First-principles data

crystal	space group	method	volume [Å³/atom]
La3Ag3Sb4	I-43d	r2SCAN	26.8